DFT results

According to PBE, Cs<sub>2</sub>PbF<sub>6</sub> (space group P-3m1, No. 164) has a magnetic moment of 0.00 μB per atom.
According to r2SCAN, TlInO<sub>2</sub> (space group P6<sub>3</sub>/mmc, No. 194) has a magnetic moment of 0.00 μB per atom.
At the r2SCAN level, layered perovskite Sr<sub>2</sub>VO<sub>4</sub> (remark: the magnetic order is undecided) shows a magnetic moment of 0.14 μB per atom.
At the r2SCAN+rVV10 level, Sc<sub>2</sub>GeF<sub>8</sub> (space group P4/nmm, No. 129) shows a magnetic moment of 0.00 μB per atom.
According to r2SCAN, Y<sub>2</sub>PtSi<sub>3</sub> (space group P6/mmm, No. 191) has a magnetic moment of 0.00 μB per atom.
At the r2SCANh level, Na<sub>3</sub>ScO<sub>2</sub>(N<sub>3</sub>)<sub>2</sub> (space group R-3m, No. 166) shows a magnetic moment of 0.00 μB per atom.
According to r2SCAN, NaAcO<sub>2</sub> (space group R-3m, No. 166) has a magnetic moment of 0.00 μB per atom.
At the r2SCAN+rVV10 level, Na2GaAlTe4 (space group I-42m) shows a magnetic moment of 0.00 μB per atom.
At the r2SCAN level, NaBaInSb<sub>2</sub> (space group I-4m2, No. 119) shows a magnetic moment of 0.00 μB per atom.
According to PBE, Cd4CrTe5 (space group I-4) has a magnetic moment of 0.40 μB per atom.
According to r2SCAN+rVV10, Ag<sub>2</sub>FeCl<sub>4</sub> (space group Cmmm, No. 65) has a magnetic moment of 0.00 μB per atom.
At the r2SCAN level, PmAu4Zn (space group F-43m) (remark: 4f moments left out) shows a magnetic moment of 0.00 μB per atom.
At the r2SCAN+rVV10 level, CsCuZn2Se3 (space group P42/mmc) shows a magnetic moment of 0.00 μB per atom.
According to r2SCAN, TiFeAlC (space group P4/nmm, No. 129) has a magnetic moment of 0.00 μB per atom.
At the r2SCAN level, Mg7Ag (space group P4/mmm) shows a magnetic moment of 0.00 μB per atom.
At the r2SCAN level, CoSbTe (space group P2<sub>1</sub>3, No. 198) shows a magnetic moment of 0.00 μB per atom.
At the r2SCAN level, ThIn3 (space group Pm-3m) shows a magnetic moment of 0.00 μB per atom.
At the r2SCAN level, Y<sub>2</sub>SbO<sub>2</sub> (space group I4/mmm, No. 139) shows a magnetic moment of 0.00 μB per atom.
According to r2SCAN+rVV10, K9I8 (space group P-3m1) has a magnetic moment of 0.00 μB per atom.
According to r2SCAN, Os<sub>2</sub>ZrSi (space group Fm-3m, No. 225) has a magnetic moment of 0.00 μB per atom.
At the HSE06 level, TlYSe<sub>2</sub> (space group P-3m1, No. 164) shows a magnetic moment of 0.00 μB per atom.
At the PBE level, Zr<sub>4</sub>FeNi (space group I422, No. 97) shows a magnetic moment of 0.00 μB per atom.
At the r2SCAN+rVV10 level, CsAlGe3O8 (space group P-1, triclinic) shows a magnetic moment of 0.00 μB per atom.
At the r2SCAN+U level, CoWO4·H2O (space group C2/m) shows a magnetic moment of 0.00 μB per atom.